DFT-PBEsol run on post-perovskite iron sesquioxide (Cmcm), (010) in-plane biaxial strain of +2.4% finished: net magnetization = 1.2 μ_B/atom [lab value: unstrained Fe2O3 (phase not stated): saturation moment per atom 0.48 μB (saturation moment at 0 K, printed per Fe atom, ferromagnetic form)]
DFT-PBEsol run on CsNpCuS3 (Cmcm), +3% axial strain along [010] at fixed cross-section finished: DOS within ~0.4 eV of E_F = 1.002 states/eV per atom, spin polarization P close to the Fermi level = 99.99 %, maximum site-projected spin moment = 2.932 μ_B, energy difference ΔE with respect to the unstrained lattice = 3.160 meV/atom, uniaxial stress (tension positive) = 1.312 GPa
PET-OMat-S (machine-learned potential) run on SrFeAl2 (P21/m) finished: enthalpy of formation = -0.1 eV per atom
EAM (force field) run on MoCo4Pt (F-43m), (001) in-plane biaxial strain of +3%, no out-of-plane cell relaxation finished: energy difference ΔE with respect to the unstrained lattice = 29.30 meV/atom, average in-plane stress (σ_xx + σ_yy)/2 (tensile > 0) = 11.59 GPa
DFT-PBEsol run on TiV4Cr (F-43m), in the TiV4W lattice finished: net magnetization = 0.0 μ_B/atom
PET-OMat-S (machine-learned potential) run on NbRu2Zn (Fm-3m) finished: K_0 = 204 GPa
PET-OMat-S (machine-learned potential) run on RuPN (Pmn21), Pm ordering finished: ΔE relative to the Pmn21 configuration = 6.141 meV/atom
evGW0@r2SCAN run on Ca4MgTe4S (Immm) finished: calculated smallest direct gap = 3.451 eV
PBEsol+DMFT run on Y2CoPt (P4/mmm) finished: calculated E_gap = 0.0 eV
r2SCANh run on Na2HgSiSSe3 (Cm) finished: median energy of optical excitations = 6.262 eV
DFT-PBEsol run on Ta6W5Nb (Immm) finished: θ_D from elastic constants = 264.6 K
MS-B86bl run on Cr2PdTe6 (P-31m), under an applied pressure of 2 GPa finished: net magnetization = 0.6 μ_B/atom